the aqueous cleavage of the Si-O bond of SiF3-OSi(NH2)3 (a cluster model of silicon oxynitride) by acid hydrolysis with H3O⁺, 3 further explicit waters, etchant at 1 mol/L, associative path; r²SCAN-D4/SMD//B3LYP-D4 (remark: this method missed its lab check; no saddle was found, so a constrained structure stands in for it); first transition-state free energy referenced to the reactants at infinite separation (silicon–oxygen bond formation, 25 °C): 0.1 kJ mol⁻¹
aqueous cleavage of the Si-F bond of Si(OSiH3)3-F (a cluster model of fluorinated SiO2) by HO2⁻ (keeping its O-O bond), 1 M etchant, 3 more waters treated explicitly, associative channel; ωB97M-V/C-PCM//B3LYP-D4 (remark: this method missed its lab check; the vibrations don't confirm a saddle); first transition-state free energy referenced to the reactants at infinite separation (silicon–oxygen bond formation, 25 °C): 25.6 kJ mol⁻¹
aqueous cleavage of the B-O bond of [B(OH)F2-OSiH3]⁻ (a cluster model of borosilicate glass) by F⁻, 3 extra explicit H2O, [etchant] = 1 M, dissociative mechanism; DLPNO-CCSD(T)/CBS//B3LYP-D4 plus ωB97M-V/SMD solvation (remark: this method missed its lab check; no saddle was found, so a constrained structure stands in for it; in ωB97M-V/SMD it lies below a neighboring minimum, so is no barrier from that side; continuum solvation is poor at so high a charge); Gibbs energy of the first transition state relative to the separated reactants (B-O breaks, 25 °C): 127.6 kJ/mol; ΔG of TS2 vs. separated reactants (B–F formation, 25 °C): 127.5 kJ mol⁻¹
the aqueous oxidation of the Si-Si bond of Si(OSiH3)(SiH3)2-SiH3 (a cluster model of silicon under its native oxide) by peracetic acid, 3 further explicit waters, etchant at 1 mol/L, multistep oxidation; ωB97M-V/C-PCM//B3LYP-D4 (remark: this method missed its lab check; in ωB97M-V/SMD it lies below a neighboring minimum, so is no barrier from that side); free energy of TS1 with respect to the isolated reactants at 25 °C (Si–O formation with 2 H transfers): 81.3 kJ mol⁻¹
solution-phase Si-Si bond oxidation of SiH2(OH)-Si(OH)3 (Si cluster model, oxidizer: H2O2, solvent: water), 3 additional explicit water molecules, 1 M etchant, stepwise oxidation; DLPNO-CCSD(T)/CBS//B3LYP-D4 plus ωB97M-V/SMD solvation (remark: this method missed its lab check; in ωB97M-V/SMD it lies below a neighboring minimum, so is no barrier from that side); free energy of TS1 with respect to the isolated reactants at 25 °C (Si–O formation with 2 H transfers): 87.6 kJ mol⁻¹
wet-etch step in which aqueous HF and H3O⁺ together break the Si-O bond of SiH3-OSiH3 (a cluster representing HSQ), 3 more waters included explicitly, 1 mol dm⁻³ etchant with its components already associated, proceeds associatively; LC-ωPBE-D3(BJ)/SMD//B3LYP-D4 (remark: this method missed its lab check; in ωB97M-V/SMD it lies below a neighboring minimum, so is no barrier from that side); free energy of TS1 with respect to the isolated reactants at 25 °C (Si–F formation with 2 H transfers): 55.0 kJ mol⁻¹; ΔG‡(TS2, H transfer) measured from the separated reactants at 25 °C: 50.0 kJ mol⁻¹
reaction in water in which peracetic acid oxidizes the Si–Si bond of SiH(OH)2–SiH3 (a molecular model of silicon), 3 additional explicit water molecules, 1 M etchant, stepwise oxidation; ωB97M-V/C-PCM//B3LYP-D4 (remark: this method missed its lab check; in ωB97M-V/SMD it lies below a neighboring minimum, so is no barrier from that side); Gibbs energy of activation for TS1 measured from the separated reactants (Si-O formation and H transfer, 25 °C): 67.4 kJ mol⁻¹
splitting of SiCl3-Cl at the Si-Cl bond by F⁻ under aqueous conditions, 1 M etchant, 3 more waters treated explicitly, associative channel; LC-ωPBE-D3(BJ)/SMD//B3LYP-D4 (remark: this method missed its lab check; in ωB97M-V/SMD it lies below a neighboring minimum, so is no barrier from that side); first transition-state free energy referenced to the reactants at infinite separation (silicon–fluorine bond formation, 25 °C): 45.2 kJ mol⁻¹
the aqueous cleavage of the Ge-Ge bond of GeF3-GeH3 (a cluster model of germanium) by HF, 3 further explicit waters, etchant at 1 mol/L, associative path; ωB97M-V/C-PCM//B3LYP-D4 (remark: this method missed its lab check; in ωB97M-V/SMD it lies below a neighboring minimum, so is no barrier from that side); Gibbs energy of activation for TS1 measured from the separated reactants (Ge-F formation and H transfer, 25 °C): 24.2 kJ mol⁻¹
aqueous cleavage of the Si-O bond of Si(CH2Cl)(OH)2-OSiH3 (a cluster model of a low-k film or a silane's monolayer) by water, associative reaction in pure water with 3 more waters included explicitly; ωB97M-V/SMD//B3LYP-D4 (remark: this method missed its lab check; in ωB97M-V/SMD it lies below a neighboring minimum, so is no barrier from that side); free energy of TS1 with respect to the isolated reactants at 25 °C (Si–O formation with 2 H transfers): 89.2 kJ mol⁻¹; ΔG‡(TS2, H transfer) measured from the separated reactants at 25 °C: 82.2 kJ mol⁻¹; TS3 free energy vs. free reactants (Si-O bond rupture, 25 °C): 77.4 kJ mol⁻¹
the aqueous cleavage of the Si-Cl bond of SiH(SiH3)2-Cl (a cluster model of silicon after a halogen's etch) by HF2⁻, 3 further explicit waters, etchant at 1 mol/L, associative path; ωB97M-V/C-PCM//B3LYP-D4 (remark: this method missed its lab check; no saddle was found, so a constrained structure stands in for it); Gibbs energy of activation for TS1 measured from the separated reactants (Si-F formation and H transfer, 25 °C): 32.7 kJ mol⁻¹; Gibbs free energy change ΔG on going from the separated reactants to the second TS (Si–Cl scission) at 25 °C: 7.7 kJ mol⁻¹
the aqueous oxidation of the Si-Si bond of Si(OH)F2-SiH3 (a cluster model of silicon) by H2O2, 3 further explicit waters, etchant at 1 mol/L, multistep oxidation; ωB97M-V/SMD//B3LYP-D4 (remark: this method missed its lab check; in ωB97M-V/SMD it lies below a neighboring minimum, so is no barrier from that side); Gibbs energy of activation for TS1 measured from the separated reactants (Si-O formation and H transfer, 25 °C): 44.9 kJ mol⁻¹
Si-Ge bond oxidation in SiGe (modeled as a SiH(GeH3)F-GeH3 cluster) by peracetic acid (PAA) in aqueous solution, 3 additional explicit water molecules, 1 M etchant, stepwise oxidation; ωB97M-V/SMD//B3LYP-D4 (remark: this method missed its lab check; in ωB97M-V/SMD it lies below a neighboring minimum, so is no barrier from that side); Gibbs energy of activation for TS1 measured from the separated reactants (Si-O formation and H transfer, 25 °C): 38.8 kJ mol⁻¹
aqueous cleavage of the Si-O bond of SiF2-O in the ring SiF2O(SiH2O)2 (a cluster model of strained SiO2) by F⁻, 1 M etchant, 3 more waters treated explicitly, associative channel; ωB97M-V/SMD//B3LYP-D4 (remark: this method missed its lab check; in ωB97M-V/SMD it lies below a neighboring minimum, so is no barrier from that side); first transition-state free energy referenced to the reactants at infinite separation (silicon–fluorine bond formation, 25 °C): 6.8 kJ mol⁻¹
the aqueous cleavage of the Ge-Si bond of Ge(SiH3)(OH)2-SiH3 (a cluster model of SiGe) by water, 3 further explicit waters, in pure water, associative path; ωB97M-V/SMD//B3LYP-D4 (remark: this method missed its lab check; in ωB97M-V/SMD it lies below a neighboring minimum, so is no barrier from that side); free energy of TS1 with respect to the isolated reactants at 25 °C (Ge–O formation with 2 H transfers): 99.3 kJ mol⁻¹; ΔG(separated reactants → TS3) at 25 °C with 2 H transfers in TS3: 149.0 kJ mol⁻¹
reaction in water in which peracetic acid oxidizes the Si–Si bond of SiH(SiH3)(OH)–SiH3 (a molecular model of silicon), 3 additional explicit water molecules, 1 M etchant, stepwise oxidation; LC-ωPBE-D3(BJ)/SMD//B3LYP-D4 (remark: this method missed its lab check; in ωB97M-V/SMD it lies below a neighboring minimum, so is no barrier from that side); free energy of TS1 with respect to the isolated reactants at 25 °C (Si–O formation with 2 H transfers): 68.6 kJ mol⁻¹